Calculated properties

L12 zirconium trialuminide, spin-orbit: if heavy by anisotropic Eliashberg theory in r2SCAN -> r2SCAN superconducting critical temperature from the anisotropic Eliashberg equations with any spin–orbit coupling (SOC) correction applied 0.7 K
Zr2BSe (R-3m, #166), spin-orbit: if heavy by anisotropic Eliashberg theory in r2SCAN -> r2SCAN superconducting critical temperature from the anisotropic Eliashberg equations with any spin–orbit coupling (SOC) correction applied 0.2 K
Mg2AlN2 (P-3m1, #164), spin-orbit: if heavy by anisotropic Eliashberg theory in r2SCAN -> r2SCAN superconducting critical temperature from the anisotropic Eliashberg equations with any spin–orbit coupling (SOC) correction applied 0.0 K
Ti2Nb2CN3 (R-3m, #166), spin-orbit: if heavy by anisotropic Eliashberg theory in r2SCAN -> r2SCAN superconducting critical temperature from the anisotropic Eliashberg equations with any spin–orbit coupling (SOC) correction applied 16.9 K
Sc3ZrC3O (Pmmm, #47) by anisotropic Eliashberg theory in r2SCAN -> r2SCAN superconducting critical temperature from the anisotropic Eliashberg equations with any spin–orbit coupling (SOC) correction applied 0.6 K
Y4RhAl12 (Im-3m, #229) by anisotropic Eliashberg theory in r2SCAN -> r2SCAN superconducting critical temperature from the anisotropic Eliashberg equations with any spin–orbit coupling (SOC) correction applied 0.0 K
Sc4S3 (R-3m, #166), spin-orbit: if heavy by anisotropic Eliashberg theory in r2SCAN -> r2SCAN superconducting critical temperature from the anisotropic Eliashberg equations with any spin–orbit coupling (SOC) correction applied 0.1 K
ZrNb2C3 (Immm, #71), spin-orbit: if heavy by anisotropic Eliashberg theory in r2SCAN -> r2SCAN superconducting critical temperature from the anisotropic Eliashberg equations with any spin–orbit coupling (SOC) correction applied 9.6 K
MgAl2B2 (P-3m1, #164), spin-orbit: if heavy by anisotropic Eliashberg theory in r2SCAN -> r2SCAN superconducting critical temperature from the anisotropic Eliashberg equations with any spin–orbit coupling (SOC) correction applied 3.4 K
Ti5Si3 (I4/mcm), spin-orbit: if heavy by anisotropic Eliashberg theory in r2SCAN -> r2SCAN superconducting critical temperature from the anisotropic Eliashberg equations with any spin–orbit coupling (SOC) correction applied 0.4 K